V4O3F5 (#8)
functional: r2SCAN+U
electron DOS mass m_de: 2.0 m_e
300 K effective density of conduction-band states N_C: 7.2e+19 cm^-3
gap to the next-higher conduction band in the same spin channel: 0.21 eV
ΔE from CBM to opposite-spin CBM: 1.67 eV
m_h*: 2.8 m_e
valence-band density-of-states effective mass: 4.2 m_e